When MgCdSeS (P3m1) is calculated with HSEsol, the formation energy per atom is -1.12 eV per atom.
We ran DFT-r2SCAN on BaFeO3 (P4/mbm, #127) and found that its rigidity modulus is 79.4 GPa and its Young's modulus is 196 GPa.
We ran r2SCAN+U+rVV10 on CuFeO3 (R-3, #148) and found that its stabilisation energy of spiral magnetic order with respect to the lowest-energy collinear order is 0.0 meV per magnetic atom, its relative reduction in the energy cost of a spin twist due to competing magnetic couplings is 0.00 %, its angle away from parallel or antiparallel alignment for the spiral's nearest rotating spins is 0.00 degrees and its magnitude of the spin-spiral wave vector q is 0 ° per nm.
When Zn3BeSe4 (P-43m) is calculated with DFT-HSE06, the computed lowest direct bandgap is 3.05 eV.
We ran DFT-r2SCAN on rock-salt LaSb and found that its rigidity modulus is 33 GPa and its Young's modulus is 83 GPa.
When La3Ni2Ge2 (Pbcm) is calculated with DFT-PBEsol, the K0 is 82 GPa.
When LiMgAlH6 (R3, #146) is calculated with DFT-r2SCAN, the K0 is 40 GPa.
We ran DFT-r2SCAN on Sc4MgNi (F-43m, #216) and found that its calculated density is 3.37 g/cm^3, its formation energy ΔEcp relative to the most competing phases is 17 meV/atom, its atomisation energy per atom is 3.91 eV per atom and its D(EF) is 0.98 per eV per atom.
When In3VO6 (Ia-3, #206) is calculated with r2SCAN+U, the largest site-resolved magnetic moment is 1.59 Bohr magnetons, the magnetisation μ0M is 0.00 T and the energy gain of the FM state over the most stable alternative spin configuration is -1.9 meV per magnetic atom.
When In2GeS (I-42d, #122) is calculated with r2SCAN+rVV10, the volume is 27.4 Å^3/atom.
When KCaCuMg2V3O12 (C2/c, #15) is calculated with r2SCAN+U, the calculated density is 3.45 g/cm^3.
We ran DFT-r2SCAN on Cs3IrO4 (Pnma) and found that its calculated density is 5.64 g/cm^3, its formation energy ΔEcp relative to the most competing phases is 136 meV/atom and its atomisation energy per atom is 3.80 eV per atom.
We ran r2SCAN+rVV10 on CuCd2GaTe4 (I-42m, #121) and found that its calculated density is 5.90 g/cm^3, its formation energy ΔEcp relative to the most competing phases is 24 meV/atom and its atomisation energy per atom is 2.87 eV per atom.
We ran DFT-r2SCAN on CaPd3P2 (C2/m, #12) and found that its volume is 16.6 Å^3/atom.
When a HfMoO4(010) slab (P2/c, #13) is calculated with DFT-r2SCAN, the E_surf is 1.49 J m-2.
When weberite-type Ca2Sb2O7 is calculated with DFT-HSE06, the computed lowest direct bandgap is 4.05 eV.